Calculated properties

With r2SCAN, we obtain for corderoite (Hg3S2Cl2) a lowest zone-center optical phonon frequency (negative if imaginary) of 26.13 cm^-1.

Calculations on SnC (P3m1) with PBE yield a volumetric mass density of 6.417 g cm⁻³, an avg. NN distance rNN of 1.992 Å, an a of 3.586 Å, a cell length c of 9.115 Å and a mean first-shell distance at the Sn site of 2.225 Å.

With r2SCAN, we obtain for RhPtAl2 (P4/mmm, #123) (ε_biax = -2.25% in the (001) plane, all other strains zero) a DOS near EF (about ±0.2 eV) of 0.418 states/eV per atom, a mean carrier speed at the Fermi energy of 5.622 10⁵ m/s, a total energy per atom referenced to zero strain of 22.28 meV atom⁻¹ and a mean in-plane stress (negative in compression) of -12.06 GPa.

With EAM (force field), we obtain for TaW4 (C2/m, #12) a lowest zone-center optical phonon frequency (negative if imaginary) of 101.4 cm^-1.

With rVV10, we obtain for ZnSn5Se6 (Cmm2, #35) (remark: doubtful: it includes the strain energy of another functional's geometry) a formation energy per atom of -0.28 eV/atom.

With PBE, we obtain for ordered Cs0.5Rb0.5SnBr3 (P4/mmm, #123) a mean atomic volume of 40.9 A^3/atom.

Calculations on Al4PAsSb2 (Cm) (+1% biaxial strain in the (100) plane) with PBEsol yield a hole conductivity effective mass (directional harmonic mean) of 0.204 m_e, a total energy per atom referenced to zero strain of 2.018 meV atom⁻¹ and a mean in-plane stress (negative in compression) of 1.293 GPa.

With PET-OMAD-S (machine-learned potential), we obtain for ordered Sc0.75Al0.25N (R-3m, #166) (uniaxially strained by +1% along [11-20]) a mean atomic volume of 10.5 A^3/atom.